Y$_6$Sb$_3$AsS$_2$ in C2/m, no. 12 by r2SCAN+rVV10 -> minimum yttrium–arsenic bond distance d$_{min}$ 2.88 Å, minimum yttrium–sulfur bond distance d$_{min}$ 2.88 Å, minimum yttrium–antimony bond distance d$_{min}$ 3.02 Å
KZnScTe$_3$ in Cmcm, no. 63 by r2SCAN+rVV10 -> minimum zinc–tellurium bond distance d$_{min}$ 2.62 Å, minimum scandium–tellurium bond distance d$_{min}$ 2.95 Å, minimum potassium–tellurium bond distance d$_{min}$ 3.53 Å
LaAuGe$_2$ in Cmcm, no. 63 by DFT (r2SCAN) -> minimum gold–germanium bond distance d$_{min}$ 2.51 Å, Ge–Ge nearest-neighbor distance 2.51 Å, minimum lanthanum–germanium bond distance d$_{min}$ 3.30 Å
Co3Au2Ga8 in Cmmm by DFT (r2SCAN) -> minimum cobalt–gallium bond distance d$_{min}$ 2.42 Å, minimum gold–gallium bond distance d$_{min}$ 2.60 Å